| Formula | Space group | System | Functional | Result |
|---|---|---|---|---|
| C3H3NO2S2 | P21/c, #14 | - | r2SCAN+rVV10 | energy of formation -0.02 eV/atom |
| CoCuSn2Zr2 | P3m1, #156 | - | DFT-r2SCAN | states at the Fermi level 0.077 per eV per atom |
| CoRuSn4 | I422, #97 | - | DFT-r2SCAN | volume 19.1 Å³/atom |
| Cl2Gd2P | P-3m1, #164 | - | DFT-HSE06 | calculated band gap 0.00 eV |
| Ba8Ni2Au | C2/m | - | DFT-r2SCAN | states at Fermi level with spin-orbit coupling 0.72 per eV per atom |
| C26H22MnN12 | P-1, #2 | - | r2SCAN+rVV10 | electron density of states mass 5.6 m_e; effective density of conduction states at 300 K 3.3e+20 per cm³; distance to the next conduction band of its spin 0.07 eV; distance to the conduction bottom of the other spin 0.11 eV; hole density of states mass 11 m_e; effective density of valence states at 300 K 9e+20 per cm³ |
| Ir2NbW | Pmmm, #47 | Mössbauer hyperfine parameters of 193Ir | DFT-r2SCAN | isomer shift against Ir metal (Ir) 0.92 mm/s |
| IrAg2Ga8 | C2/m | 193Ir Mössbauer spectrum | DFT-r2SCAN | isomer shift against Ir metal (Ir) 0.13 mm/s |
| CoCuF6Na2 | P21/c, #14 | - | DFT-HSE06 | calculated least direct gap 3.53 eV |
| BaPd2Pt | R-3m, #166 | - | DFT-r2SCAN | resistivity times mean free path along worst axis 41.7 ×10⁻¹⁶ Ω m² |
| BiNSc2 | P4/nmm, #129 | - | DFT-r2SCAN | states at Fermi level with spin-orbit coupling 0.10 per eV per atom |
| Al2Mn | C2/c, #15 | - | DFT-r2SCAN | field gradient Vzz (Mn) -2.48 ×10²¹ V/m²; field gradient's asymmetry (Mn) 0.04; quadrupole coupling size (Mn) 19.8 MHz; highest NQR line (Mn) 5.94 MHz |